Calculated properties

| formula | space group | functional | result |
|---|---|---|---|
| BaLa2O4 | Fd-3m | r²SCAN+rVV10 | formation enthalpy -3.44 eV atom⁻¹ |
| CuMg$_{4}$O$_{5}$(01$\bar{3}$) | P$\bar{1}$ | r²SCAN+U | surface formation energy 1.02 J m-2 |
| olivine-type Mg$_{2}$SiS$_{4}$ | - | DFT-r2SCAN | net spin moment 0.00 μ_B/atom |
| CoAl$_{5}$ | I4/mcm | r²SCAN, from the Fermi surface | average plasma frequency 2.64 eV |
| MgCr$_{2}$Pt$_{9}$ | Cmmm | DFT-r2SCAN | net spin moment 0.00 μ_B/atom |
| Ac$_{2}$RuRhGe$_{2}$ | P$\bar{4}$m2 | DFT-PBEsol | bulk modulus 65 GPa |
| RbBO$_{2}$ | Pnma | r²SCAN+rVV10 | calculated E$_{gap}$ 4.43 eV |
| ReSbO$_{5}$ | P2$_{1}$2$_{1}$2$_{1}$ | DFT-r2SCAN | G 7 GPa; modulus of elasticity 17 GPa |
| Ca$_{12}$Sb$_{3}$(BO$_{3}$)$_{4}$As | P6$_{3}$/mmc | DFT-r2SCAN | net spin moment 0.00 μ_B/atom |
| CoGe$_{2}$O$_{6}$ | P4$_{2}$/mnm | r²SCAN+U | G 137 GPa; modulus of elasticity 348 GPa |
| TiNbN2 | P4/mmm | DFT-r2SCAN | G 175 GPa; modulus of elasticity 442 GPa |
| SrCa3Mn8O16 | Pm | HSEsol | formation enthalpy -2.35 eV atom⁻¹ |
| Nb$_{5}$MoSb$_{4}$Te$_{10}$ | Fmm2 | r²SCAN+rVV10 | formation enthalpy -0.41 eV atom⁻¹ |
| YScMg$_{14}$ | Cm | DFT-r2SCAN | formation enthalpy -0.01 eV atom⁻¹ |
| Ta$_{2}$SbO$_{6}$F$_{3}$ | C2 | DFT-r2SCAN | volume per atom 14.3 Å³/atom |
| orthorhombic Pd3ErSi2 | Imma, #74 | DFT-r2SCAN | D$_{calc}$ 9.19 g cm⁻³; energy above the lowest-energy combination of other phases 100 meV/atom; electronic DOS g(E$_{F}$) 0.46 per eV per atom |